Computed values

## surface-hydroxylated m-HfO2(-111) (2.3 OH_t and 2.3 OH_br per nm²), surface Hf atom (bonded to 5 O, and to O of the adsorbate; 1.5 Å below the adsorbate-free surface's top heavy atom) beside intact adsorbed HCHO, areal coverage of 0.76 per square nanometer
HSE06 ΔSCF on r²SCAN+rVV10 geometries results
remark: its lab check passed, but had no case like this; its calibration, in a metal, may not carry over; a bond of the surface opens; less sure for a transition metal in a compound
Hf 4f7/2 BE (vs. E_vac of the adsorbate-free surface, one-point calibration to experiment): 21.21 eV